First-principles data

At the rev-vdW-DF2 level, a 4-layer stack of BN in Ab Bc Ab Ba stacking (stacking sequence read from the bottom up, capital letters denote anions) (remark: not checked against measurements; this method probably binds layers somewhat too strongly) shows an interlayer binding energy per interface of 21.10 meV/Å².

According to DFT-r2SCAN, polar o-ZrO$_2$ with 6.25% of the cations replaced by Ga and 1.56% of the O sites left vacant as compensation (lattice-matched to the polar phase's (001) plane under -2% biaxial strain, own minimum-energy orientation, cation disorder from a single Zr$_{30}$Ga$_2$O$_{63}$ SQS) (remark: not checked against measurements) has a pseudocubic lattice parameter, shortest axis of 4.960 Å, a middle pseudocubic lattice parameter of 5.175 Å and a largest pseudocubic lattice parameter of 5.298 Å.

At the optB88-vdW//rev-vdW-DF2 level, the reaction HBr* → Br* + H* on Al-terminated γ-TiAl(110) precovered with 7.3 Br per nm² (A = 1.37 nm²) (remark: not checked against measurements; the surface itself rearranges; an adsorbed state may be short-lived; the layer has a lower arrangement that the search missed; may include a further rebuilding of the surface) shows a reaction energy E$_{rxn}$, non-interacting separate adsorbates of -1.97 eV.

According to PBE0-D3(BJ)//ωB97X-D3(BJ), gaseous SbH(NEtMe)2 (name: bis(ethylmethylamido)hydridoantimony) (remark: not checked against measurements; the ion is at best metastable) has an adiabatic electron affinity (EA_a) of 0.09 eV and a vertical electron detachment energy of the anion of 1.26 eV.